First-principles data

* Se2O5(1 0 0) in P2_1/c: r²SCAN+rVV10 VBM depth below vacuum 8.53 eV
* LiSbO2 in P21/c, (010) surface: r²SCAN+rVV10 VBM depth below vacuum 5.71 eV
* ZnAlSiN3(1 0 1) in P2_1: r2SCAN meta-GGA VBM depth below vacuum 5.54 eV
* ScAsO4(1 1 1) in Cmmm: r2SCAN meta-GGA VBM depth below vacuum 7.53 eV